Within r2SCAN, a (010) surface slab of Hf₂TiIrO₈ (t_film ≈ 10 Å, surface ∥ parent {110}_tet, S replacing the outermost O) is found to have a density of states within about 0.2 eV of the Fermi level of 0.224 states/eV per atom, a spin polarisation near the Fermi level of -96.44 % and a largest spin moment on one atom of 0.529 μB. Within r2SCAN+SOC, the (11-20) surface of NbTi2C3 (P-3m1) (9.2 Å film) is found to have a density of states within about 0.2 eV of the Fermi level of 0.366 states/eV per atom. CaPdAs₂ (Cmcm) was studied in optB88-vdW, where its density of states within about 0.2 eV of the Fermi level equals 0.351 states/eV per atom. Within HISS, Fe3Pt2Ni (P4/mmm) is found to have a density of states within about 0.2 eV of the Fermi level of 0.266 states/eV per atom, a spin polarisation near the Fermi level of -21.89 % and a largest spin moment on one atom of 3.443 μB. Within PBEsol, Zr₃GaN(110) surface (Cmcm) (9.7 Å slab) is found to have a density of states within about 0.2 eV of the Fermi level of 0.874 states/eV per atom. The (100) surface of Hf2TiN (Immm) (11.3 Å film) was studied in HSE06, where its density of states within about 0.2 eV of the Fermi level equals 0.655 states/eV per atom. The (101) surface of Ta4Pt5Zn (P4/mmm) (8.3 Å film) was studied in HSE06, where its density of states within about 0.2 eV of the Fermi level equals 0.455 states/eV per atom. TaTi₂O₆(001) surface (P4₂/mnm) (13.4 Å slab) was studied in r2SCAN+D3(BJ)-ATM, where its density of states within about 0.2 eV of the Fermi level equals 0.239 states/eV per atom, its spin polarisation near the Fermi level equals 81.16 % and its largest spin moment on one atom equals 0.504 μB. The (110) surface of La3Pt2NiZnSn2 (Amm2) (7.8 Å film) was studied in PBEsol (remark: doubtful: the average over energy may be far from the value at the Fermi level itself, and can even change the other way), where its density of states within about 0.2 eV of the Fermi level equals 0.599 states/eV per atom. Ni₂CuAl₃(110) surface (P4/mmm) (8.2 Å slab) was studied in HSE06 (remark: doubtful), where its density of states within about 0.2 eV of the Fermi level equals 0.289 states/eV per atom. Within r2SCAN, Pd₂Au₆Al(100) surface (C2/m) (7.0 Å slab) is found to have a density of states within about 0.2 eV of the Fermi level of 0.309 states/eV per atom. Within r2SCAN, La₃Ag₃In(001) surface (P1̄) (14.6 Å slab) is found to have a density of states within about 0.2 eV of the Fermi level of 0.910 states/eV per atom.